Calculated properties

| compound | symmetry | case | method | remark | result |
|---|---|---|---|---|---|
| monoclinic RuNiSi4(100) surface | C2/m, monoclinic | 12.4 Å film | PBE | - | WF 4.97 eV |
| GaAl2P3 | Cc | (010) surface, 17.5 Å film | optB88-vdW | - | electron affinity χ 4.38 eV |
| WPtNi | Imm2 | - | PET-OMat-S (machine-learned potential) | without LO-TO splitting | highest Γ-point phonon frequency 220 cm^-1 |
| triclinic Al2Ga4P3As3 | P1, triclinic | - | PBEsol | - | volume 21.4 Å³/atom |
| rhombohedral Ni3PtAs8 | R-3, rhombohedral | - | PET-OMat-S (machine-learned potential) | - | isotropic aggregate VS 2.587 km/s; Debye temperature derived from elastic moduli 336.1 K |
| monoclinic GeSi2N4 | Pm, monoclinic | C substituting for N (site 3 of 8), 12.5% C | HSE06@PBE | - | calculated widest DOS gap near the Fermi level EF 1.883 eV; calculated energy gap between occupied and unoccupied states 1.479 eV; total magnetization of the cell 1 μB; maximum spin magnetic moment on a single atom 0.225 μB |
| monoclinic TaNbMo2Ir4Si4 | Pm, monoclinic | - | r2SCAN | - | density of electronic states g(E) within roughly 0.4 eV on either side of the Fermi level 0.378 states/eV per atom; spin polarization ratio near the Fermi energy 2.69 %; maximum spin magnetic moment on a single atom 0.695 μB |
| trigonal Nb2WCN2 | P3m1, trigonal | neutral missing Nb atom (next to 3 C and 3 N), 24-atom cell, from the pure elements | r2SCAN | - | E_form 4.34 eV |
| orthorhombic Cd3SeS2 | Cmc21, orthorhombic | - | PET-OMat-S (machine-learned potential) | - | volume 27.4 Å³/atom |
| NaLiSc2F8 | P2/m | - | PBE | - | E_form -3.50 eV/atom |
| rhombohedral ordered PbS0.5Se0.5(11-20) surface | R-3m, rhombohedral | 8.5 Å film | PBEsol | - | electron affinity χ 3.52 eV |
| beta-AlGaO3 | - | - | revPBE | doubtful: it includes the strain energy of another functional's geometry | E_form -2.15 eV/atom |